the Σ11 (113)[1-10] symmetric tilt grain boundary in rock-salt MgO was studied in r²SCAN (remark: from thin grains and few k-points, so it can be tenths of an eV off; the two grains' band edges are offset, which narrows the gap), where its highest occupied level relative to the bulk VBM equals -0.05 eV and its E_LUL − E_CBM,bulk equals -0.75 eV. the Σ = 3 (557̄)/(1̄1̄3) asymmetrical tilt boundary about [11̄0] in carbon with the diamond cubic structure was studied in GGA-PBEsol (remark: from thin grains and few k-points, so it can be tenths of an eV off; a lower structure may exist; may depend on the cell's size), where its highest occupied level relative to the bulk VBM equals -0.29 eV and its E_LUL − E_CBM,bulk equals -0.17 eV. Within r²SCAN, the Σ7 (111) twist grain boundary in diamond-cubic Si (remark: from thin grains and few k-points, so it can be tenths of an eV off; may depend on the cell's size) is found to have a highest occupied level relative to the bulk VBM of 0.03 eV and an E_LUL − E_CBM,bulk of 0.22 eV. the (2̄21)-oriented twin boundary within monoclinic HfO₂ was studied in r²SCAN (remark: from thin grains and few k-points, so it can be tenths of an eV off; may depend on the cell's size), where its highest occupied level relative to the bulk VBM equals -0.11 eV and its E_LUL − E_CBM,bulk equals 0.07 eV.